At the r2SCAN+rVV10 level, rhombohedral Tl₂BaCaI₆ (R3, rhombohedral) shows an average Bader charge of Tl of 0.61 e, an average Bader charge of Ba of 1.51 e, an average Bader charge of Ca of 1.53 e and an average Bader charge of I of -0.71 e.
According to r2SCAN+U, ZnCr2O4 (Fd-3m) has an average Bader charge of Zn of 1.35 e, an average Bader charge of Cr of 1.85 e and an average Bader charge of O of -1.26 e.